Calculated properties

Q: What does r2SCAN give for amorphous SrO/Ta2O5-doped TiO2 (13.5 mol% SrO and 3.6 mol% Ta2O5) (remark: a learned potential made the glass)?
A: The zero-frequency dielectric constant is 27.6.

Task: estimate the r2SCAN result for a-HfO2-Al2O3-Sc2O3-Y2O3 (molar ratio 57.1:21.4:12.1:9.3) (remark: a learned potential made the glass).
Answer: zero-frequency dielectric constant 17.4